Crystal & Case & Theory & Remark & Result \\
\hline
aminated (001) surface of monoclinic HfO2 with 3.8 bridging NH2 and 3.8 bridging OH groups per nm² & O atom (bonded to C, and to Hf of the surface; accepting an H bond from N) of intact adsorbed HCOOH, coverage 0.95 per nm² & HSE06 ΔSCF on r2SCAN+rVV10 geometries & not checked against measurements; the surface is metastable, as it has a lower form; at best metastable, as a reacted form is lower; less sure, as electrons probably drifted into a level that the hole pulls down & O 1s binding energy minus that of O bonded to C in gaseous HCOOH -1.09 eV \\
hexagonal La2O3(0001) hydroxylated to 10.0 OH groups/nm² & surface O atom (bonded to H and 2 La, and to Al of the adsorbate; 0.2 Å above the adsorbate-free surface's top heavy atom) beside the adsorbed product of the step O-H* + AlMe3 → O-AlMe2* + CH4, coverage 0.83 per nm² & r2SCAN ΔSCF on r2SCAN+rVV10 geometries & its lab check passed, but had no case like this; one of several forms of this termination; the surface is metastable, as it has a lower form; the substrate's O line converged slowly; the product may have lower forms; a little less sure, as it converged slowly & oxygen 1s core-electron binding energy shift (ΔCEBE) from the same level in the substrate 3.38 eV; final-state term of ΔE_B(O 1s) relative to the substrate peak 1.66 eV \\